atomic H adsorbed on Mo(110) precovered with 2.9 (CH3)3CN per nm², 1.75 nm² cell by rev-vdW-DF2 → sum of net atomic Bader charges over the adsorbate -0.46 e, work function shift upon adsorption 0.00 eV, maximum harmonic vibrational wavenumber of the adsorbate 1198 cm⁻¹
HCl adsorbed on fluorinated monoclinic ZrO2(-111), with 18.0 F per nm², coverage 0.75 per nm², intact by r²SCAN+rVV10 (remark: the surface is metastable, as it has a lower form; a bond of the surface opens) → adsorbate charge state from Bader charge analysis (net charge, electron gain negative) 0.05 e, adsorption-induced vacuum level shift -0.02 eV
HNMe2 adsorbed on amorphous Al2O3 with 7.2 OH per nm², coverage 0.90 per nm², intact by r²SCAN+rVV10 (remark: one small patch, and a learned potential made the glass; the surface is metastable, as it has a lower form) → adsorbate charge state from Bader charge analysis (net charge, electron gain negative) 0.03 e, adsorption-induced vacuum level shift -0.62 eV
Ru(C2H5)Cp(CO)2 adsorbed on Ru(0001) precovered with 10.1 O per nm², supercell area of 1.59 nm² by rev-vdW-DF2 → sum of net atomic Bader charges over the adsorbate 0.10 e, work function shift upon adsorption -1.20 eV, maximum harmonic vibrational wavenumber of the adsorbate 3172 cm⁻¹
Si2H6 adsorbed on bare Si(100), with buckled dimers (p(2×2)), coverage 0.85 per nm², intact by r²SCAN+rVV10 (remark: at best metastable, as a reacted form is lower in r2SCAN+rVV10; some Bader basins are ill defined) → adsorbate charge state from Bader charge analysis (net charge, electron gain negative) -0.03 e
Ni(NO) adsorbed on Al/Ni-terminated NiAl(110) by rev-vdW-DF2 → sum of net atomic Bader charges over the adsorbate -0.29 e, adsorbate-induced work function change, one adsorbate per 0.94 nm² -0.04 eV, maximum harmonic vibrational wavenumber of the adsorbate 1813 cm⁻¹
atomic H adsorbed on Ir(111) precovered with 1.9 CH2CHCH2 per nm², 1.03 nm² cell by rev-vdW-DF2 → sum of net atomic Bader charges over the adsorbate -0.09 e, work function shift upon adsorption 0.00 eV, maximum harmonic vibrational wavenumber of the adsorbate 2103 cm⁻¹
AsH3 on clean monoclinic HfO2(-111), 0.76 intact molecules per nm² by r²SCAN+rVV10 → adsorbate charge state from Bader charge analysis (net charge, electron gain negative) 0.07 e, adsorption-induced vacuum level shift -0.40 eV
RhO(CH2CHCH2) adsorbed on Rh(211) by rev-vdW-DF2 → sum of net atomic Bader charges over the adsorbate -0.70 e, adsorbate-induced work function change, one adsorbate per 1.07 nm² -0.40 eV, maximum harmonic vibrational wavenumber of the adsorbate 3057 cm⁻¹
HfI4 on a-SiO2 with 4.1 F per nm², 0.69 intact molecules per nm² by r²SCAN+rVV10 (remark: one small patch, and a learned potential made the glass; the surface is metastable, as it has a lower form) → adsorbate charge state from Bader charge analysis (net charge, electron gain negative) 0.08 e, adsorption-induced vacuum level shift -0.05 eV
SiBr2I/MoSi2(10-11) (hexagonal phase, Si termination) by rev-vdW-DF2 (remark: the surface itself rearranges; some starts fell apart, so it may be short-lived) → sum of net atomic Bader charges over the adsorbate -0.32 e, adsorbate-induced work function change, one adsorbate per 1.07 nm² -0.26 eV, maximum harmonic vibrational wavenumber of the adsorbate 414 cm⁻¹
CHNH on Si-terminated tetragonal WSi2(112) by rev-vdW-DF2 → sum of net atomic Bader charges over the adsorbate -0.83 e, adsorbate-induced work function change, one adsorbate per 1.24 nm² -0.59 eV, maximum harmonic vibrational wavenumber of the adsorbate 3381 cm⁻¹
CH3N(CH2)CHCHN(CH2)CH2 adsorbed on Ni-terminated δ-Ni2Si(100) (axes b < a < c) by rev-vdW-DF2 → sum of net atomic Bader charges over the adsorbate -0.22 e, adsorbate-induced work function change, one adsorbate per 1.05 nm² -1.09 eV, maximum harmonic vibrational wavenumber of the adsorbate 3110 cm⁻¹
SiH(NMe2)3 adsorbed on fluorinated wurtzite ZnO(10-10), with 11.9 F per nm², 0.75 intact molecules per nm² by r²SCAN+rVV10 (remark: the surface is metastable, as it has a lower form; a bond of the surface opens) → adsorbate charge state from Bader charge analysis (net charge, electron gain negative) 0.21 e, adsorption-induced vacuum level shift -1.37 eV
CH2C(O)O adsorbed on Co(0001) by rev-vdW-DF2 → sum of net atomic Bader charges over the adsorbate -1.09 e, adsorbate-induced work function change, one adsorbate per 0.85 nm² -0.14 eV, maximum harmonic vibrational wavenumber of the adsorbate 3019 cm⁻¹
CHOH adsorbed on Mo/N-terminated β-Mo2N(001) by rev-vdW-DF2 (remark: the program warned about an electronic state; some starts fell apart, so it may be short-lived) → sum of net atomic Bader charges over the adsorbate -0.73 e, adsorbate-induced work function change, one adsorbate per 1.08 nm² -0.38 eV, maximum harmonic vibrational wavenumber of the adsorbate 3561 cm⁻¹